Computed values

Within SevenNet-0+D3(BJ) (machine-learned potential), MgGeP2O8 (C2/m) is found to have an average volume per atom of 11 Å³/atom.
AgMnO2 (C2/m) was studied in mBEEF (remark: not the ground state), where its net magnetic moment μ equals 1.0 μ_B/atom.
Within PBEsol on HSE06 bands+SOC, GaBNP (P3m1, No. 156) ((10-10)-plane biaxial strain: -4.5%) is found to have a mean mobility of electrons over crystal directions at 300 K of 869.2 cm²/(V s), a mean μe in the strained plane at 300 K of 850.4 cm²/(V s), an out-of-plane component of the electron mobility μn under in-plane strain (300 K) of 906.9 cm²/(V s), a hole mobility at 300 K averaged over x, y and z of 302.8 cm²/(V s), an average hole mobility in the strained plane at 300 K of 341.6 cm²/(V s) and an out-of-plane hole mobility at 300 K (normal to the strain plane) of 225.3 cm²/(V s).
Within DFT (PBEsol), Na2OsZnC6N6 (Fm-3m) is found to have a calculated direct band gap of 3.132 eV.
Within DFT (PBEsol), CoInSi (P21/m, No. 11) (+3% equibiaxial strain in (010), other strain components zero) is found to have a softest optical mode frequency at q = 0 (negative if unstable) of 96.18 cm⁻¹.
Experimentally, unstrained Ga2Se3 (β, Cc) has a band gap of 1.98 eV (300 K, electrical). monoclinic Ga2Se3 ((001)-plane biaxial strain: +0.8%) was studied in DD-r²SCANH, where its calculated direct band gap equals 2.412 eV.
Within r2SCAN meta-GGA, LaRu (P63/mmc, No. 194) is found to have a formation energy per atom of -0.3 eV/atom.
Within HSE06 hybrid DFT, WPt3 (Pm-3m, No. 221) (with the lattice vectors of WNi3) (remark: without LO-TO splitting) is found to have an ω_max(Γ) of 297 cm⁻¹.
Within DFT-LDA, CsHO (Cmc21, No. 36) (+3% equibiaxial strain in (001), other strain components zero) (remark: without LO-TO splitting) is found to have an ω_max(Γ) of 2946 cm⁻¹.
Within DFT (PBEsol), Ag2HgSnTe4 (I-42m, No. 121) (remark: without LO-TO splitting) is found to have an ω_max(Γ) of 178 cm⁻¹.
rock-salt YN (Fm-3m) was studied in r2SCAN meta-GGA (remark: without LO-TO splitting), where its ω_max(Γ) equals 200 cm⁻¹.
Within r2SCAN meta-GGA, ScW (P4/nmm, No. 129) (with the lattice vectors of TiW) is found to have a calculated band gap Eg of 0.0 eV.
Within r²SCAN+D3(BJ)-ATM, Li3MoO3F3 (R3, No. 146) is found to have an average volume per atom of 10 Å³/atom.
Within HSE06 hybrid DFT, Ba4Ag (Pm-3m, No. 221) (remark: without LO-TO splitting) is found to have an ω_max(Γ) of 103 cm⁻¹.
Within HSE06 hybrid DFT, CdTl4Sb4Te (R3m, No. 160) is found to have an average volume per atom of 37 Å³/atom.
CaAgAl6 (P4/mmm) was studied in PET-OMat-S (machine-learned potential), where its average volume per atom equals 20 Å³/atom.